We ran N12 on beta-WB (space group Cmcm, no. 63) ((001)-plane biaxial strain: +2.4%, cell clamped out of plane) and found that its density of states N(E) averaged over approximately EF ± 0.2 eV is 0.450 states/eV per atom, its average electron speed at the Fermi level is 6.060 10⁵ m/s, its energy difference ΔE with respect to the unstrained lattice is 27.57 meV per atom and its average in-plane stress (tensile positive) is 17.00 GPa. When BaNpO3 (space group Pm-3m) is calculated with PBEsol+U (remark: doubtful), the density of states N(E) averaged over approximately EF ± 0.2 eV is 0.701 states/eV per atom, the spin polarisation near the Fermi level is 100 %, the polycrystalline shear modulus in the Voigt-Reuss-Hill approximation is 43.99 GPa, the Young's modulus (Voigt–Reuss–Hill average) is 117.4 GPa, the elastic constant C11 is 187.1 GPa and the elastic constant C12 is 83.35 GPa. We ran r2SCAN+SOC on CuSrSi (space group P6₃/mmc, no. 194) and found that its density of states N(E) averaged over approximately EF ± 0.2 eV is 0.639 states/eV per atom. When RuZr₂Ge₂ (space group P4/mbm, no. 127) (-0.5% [110] uniaxial strain) is calculated with r2SCAN+SOC, the density of states N(E) averaged over approximately EF ± 0.2 eV is 0.303 states/eV per atom, the energy difference ΔE with respect to the unstrained lattice is 0.375 meV per atom and the uniaxial stress (tension positive) is -1.342 GPa.